Simulation summary

rhombohedral graphite (C) in R-3m, -1% uniaxial strain along [0001] by TASK -> spectral reflectance at 589 nm 26.37 %, real refractive index (589 nm) 2.441, extinction coefficient at 589 nm 1.192, real refractive index (193 nm) 0.814, extinction coefficient at 193 nm 0.910 [experiment: unstrained C (phase not stated): refractive index = 2.42 (at 589 nm, 4-coordinate polymorph)]
Y₄P₃Bi in Pm3̄m, no. 221, at 0.5 GPa by DFT (r2SCAN) -> spectral reflectance at 589 nm 36.28 %, real refractive index (589 nm) 3.268, extinction coefficient at 589 nm 1.516, real refractive index (193 nm) 1.687, extinction coefficient at 193 nm 2.050
SnBiTe₃ in P2₁/m, no. 11 by DFT (r2SCAN) -> spectral reflectance at 589 nm 50.33 %, real refractive index (589 nm) 4.977, extinction coefficient at 589 nm 2.087, real refractive index (193 nm) 0.871, extinction coefficient at 193 nm 1.841
LaCuO₃ in R3̄c, no. 167 by DFT-PBEsol -> spectral reflectance at 589 nm 42.58 %, real refractive index (589 nm) 1.406, extinction coefficient at 589 nm 2.001, real refractive index (193 nm) 2.007, extinction coefficient at 193 nm 0.721
MgZnGa₂Al₂O₈ in Imm2, no. 44, -1.5% equibiaxial strain in (001), other strain components zero by G0W0+BSE -> spectral reflectance at 589 nm 8.846 %, real refractive index (589 nm) 1.847
NbWPd₈ in P4/m, no. 83 by DFT (r2SCAN) -> spectral reflectance at 589 nm 61.97 %, extinction coefficient at 589 nm 4.116, real refractive index (193 nm) 0.872, extinction coefficient at 193 nm 2.089
YAu₄Mg₂ in I4/mmm, no. 139 by DFT (r2SCAN) -> spectral reflectance at 589 nm 56.27 %, real refractive index (589 nm) 2.894, extinction coefficient at 589 nm 3.362, real refractive index (193 nm) 1.125, extinction coefficient at 193 nm 1.730
Pb2Zn2SeTe3 in P-4m2 by DFT-PBEsol -> spectral reflectance at 589 nm 41.13 %, real refractive index (589 nm) 3.943, extinction coefficient at 589 nm 1.535, real refractive index (193 nm) 1.266, extinction coefficient at 193 nm 1.994
Ga₄PBi₃ in P4̄3m, no. 215, at the lattice parameters of Ga₄AsBi₃ by DFT-PBEsol -> spectral reflectance at 589 nm 42.65 %, real refractive index (589 nm) 3.793, extinction coefficient at 589 nm 1.866, real refractive index (193 nm) 0.783, extinction coefficient at 193 nm 2.080
MnCrIr₂ in P2/m, no. 10 by DFT (r2SCAN) -> spectral reflectance at 589 nm 67.69 %, real refractive index (589 nm) 5.690, extinction coefficient at 589 nm 5.069, real refractive index (193 nm) 0.986, extinction coefficient at 193 nm 2.727
MoIr in Pmma, no. 51, at the lattice parameters of NbIr by DFT (r2SCAN) -> spectral reflectance at 589 nm 64.60 %, real refractive index (193 nm) 0.956
Sr₃TiFe₂O₉ in P4/mmm, no. 123, +0.8% [110] uniaxial strain by DFT-PBEsol -> spectral reflectance at 589 nm 35.93 %, real refractive index (589 nm) 2.336, extinction coefficient at 589 nm 1.859, real refractive index (193 nm) 1.535, extinction coefficient at 193 nm 0.580
Cu₃BiSe₄ in I4̄2m, no. 121 by MVS -> spectral reflectance at 589 nm 16.78 %, real refractive index (589 nm) 2.174, extinction coefficient at 589 nm 0.613, real refractive index (193 nm) 2.600, extinction coefficient at 193 nm 1.724
zinc-blende magnesium selenide, biaxially strained by -1.5% in the (001) plane by HSE06+BSE -> spectral reflectance at 589 nm 17.57 %, real refractive index (589 nm) 2.444 [experiment: unstrained MgSe (phase not stated): refractive index = 2.44 (at 589 nm)]
Cd₄ZnO₅ in R3m, no. 160, at 2 GPa by DFT-PBEsol -> spectral reflectance at 589 nm 15.24 %, real refractive index (589 nm) 2.050, extinction coefficient at 589 nm 0.610, real refractive index (193 nm) 1.896, extinction coefficient at 193 nm 0.677
Ti₄S₂Se₅Te in P3m1, no. 156 by DFT (r2SCAN) -> spectral reflectance at 589 nm 38.84 %, real refractive index (589 nm) 2.469, extinction coefficient at 589 nm 2.029, real refractive index (193 nm) 1.265, extinction coefficient at 193 nm 1.694
Nb₆CoRh in Pm3̄, no. 200 by mTASK -> spectral reflectance at 589 nm 67.16 %, real refractive index (589 nm) 3.850, extinction coefficient at 589 nm 4.835, real refractive index (193 nm) 1.674, extinction coefficient at 193 nm 2.840
IrAlO₄ in I4₁md, no. 109 by MS-B86bl -> spectral reflectance at 589 nm 28.99 %, real refractive index (589 nm) 2.301, extinction coefficient at 589 nm 1.437, real refractive index (193 nm) 2.514, extinction coefficient at 193 nm 1.222
In₂AlP₃ in C2/m, no. 12, biaxially strained by +0.75% in the (001) plane by DFT (r2SCAN) -> spectral reflectance at 589 nm 49.80 %, real refractive index (589 nm) 3.999, extinction coefficient at 589 nm 2.621, real refractive index (193 nm) 1.088, extinction coefficient at 193 nm 2.443
CaLaPt2Ni6B2 in P6/mmm, +2% biaxial strain in the (0001) plane by DFT-PBEsol -> spectral reflectance at 589 nm 57.83 %, real refractive index (589 nm) 3.402, extinction coefficient at 589 nm 3.590, real refractive index (193 nm) 1.393, extinction coefficient at 193 nm 1.743
RuAgCo in Pmm2, no. 25 by r2SCAN-L -> spectral reflectance at 589 nm 69.18 %, real refractive index (589 nm) 3.058, extinction coefficient at 589 nm 4.819, real refractive index (193 nm) 0.987, extinction coefficient at 193 nm 1.863
Al₂NP in R3m, no. 160, biaxially strained by +0.8% in the (101̄0) plane by r2SCAN+D3(BJ) -> spectral reflectance at 589 nm 22.63 %, real refractive index (589 nm) 2.812, extinction coefficient at 589 nm 0.078, real refractive index (193 nm) 2.487, extinction coefficient at 193 nm 2.513
As₂Ir₂O₇ in Fd3̄m, no. 227 by DFT (r2SCAN) -> spectral reflectance at 589 nm 18.01 %, extinction coefficient at 589 nm 0.970, real refractive index (193 nm) 1.918
Rh3In4 in R-3m by DFT (r2SCAN) -> spectral reflectance at 589 nm 55.70 %, real refractive index (589 nm) 2.012, extinction coefficient at 589 nm 3.016, real refractive index (193 nm) 1.857, extinction coefficient at 193 nm 2.107
TiNb₃Se₈ in P3̄m1, no. 164 by r2SCAN+rVV10 -> spectral reflectance at 589 nm 25.77 %, real refractive index (589 nm) 1.868, extinction coefficient at 589 nm 1.357, real refractive index (193 nm) 1.486, extinction coefficient at 193 nm 1.760
Ti3Fe4Ga in P4/mmm, +1.5% biaxial strain in the (001) plane by DFT (r2SCAN) -> spectral reflectance at 589 nm 56.33 %, real refractive index (589 nm) 5.146, extinction coefficient at 589 nm 3.060, real refractive index (193 nm) 1.035, extinction coefficient at 193 nm 2.316
GeCl3 in R-3, at 1 GPa by evGW0@r2SCAN (remark: doubtful: the result may owe much to the strain of another method's geometry) -> spectral reflectance at 589 nm 6.865 %, real refractive index (589 nm) 1.710, real refractive index (193 nm) 2.017, extinction coefficient at 193 nm 0.000
Pb₂ZnSnS₄ in Pmm2, no. 25 by DFT (r2SCAN) -> spectral reflectance at 589 nm 39.62 %, real refractive index (589 nm) 3.901, extinction coefficient at 589 nm 1.351, real refractive index (193 nm) 1.212, extinction coefficient at 193 nm 1.883
Al2SiO5 in Pnnm, at 4 GPa by G0W0+BSE -> spectral reflectance at 589 nm 5.965 %, real refractive index (589 nm) 1.646, real refractive index (193 nm) 1.817, extinction coefficient at 193 nm 0.000 [experiment: Al2SiO5 (andalusite, Pnnm) at ambient pressure: refractive index = 1.64 (at 589 nm, single value)]
Nb3MoRu2 in P4/mmm by DFT-PBEsol -> spectral reflectance at 589 nm 66.43 %, real refractive index (589 nm) 4.149, extinction coefficient at 589 nm 4.788, real refractive index (193 nm) 0.913, extinction coefficient at 193 nm 3.101
Ti3NbAl12 in Im-3m by DFT-PBEsol -> spectral reflectance at 589 nm 48.10 %, real refractive index (589 nm) 2.876, extinction coefficient at 589 nm 2.672, real refractive index (193 nm) 0.908, extinction coefficient at 193 nm 3.208
ZrRuSi in P6̄2m, no. 189, shear strain of +2.4% between the [11̄00] and [0001] directions by DFT-PBEsol -> spectral reflectance at 589 nm 56.06 %, real refractive index (589 nm) 4.179, extinction coefficient at 589 nm 3.349, real refractive index (193 nm) 1.968, extinction coefficient at 193 nm 1.848